DFT results

Task: estimate the ωB97X-D3(BJ) result for gaseous InMe2(dmp) (name: (3-dimethylaminopropyl)dimethylindium (DADI)).
Answer: center-to-ligand d_min(In–C) 2.166 Å, longest centre–ligand distance r_max(In–C) 2.181 Å, In–N distance 2.386 Å, smallest C–In–C bond angle 118 deg, largest carbon–indium–carbon bond angle 121 deg and minimum C-In-N angle 82 deg